r²SCAN+U+rVV10 predicts that Li3MoCl6 (P31m) (remark: the magnetic order is undecided) has a magnetic moment per atom of 0.30 μB per atom. DFT-r2SCAN gives EuCd2 (Imma) a highest magnetic moment on any atom of 6.92 μ_B, a net magnetization of 0.00 T, an abs((N_↑ − N_↓)/(N_↑ + N_↓)) at E_F of 0.0 % and a ferromagnetic stabilization energy relative to the lowest competing magnetic order of -4 meV per magnetic atom.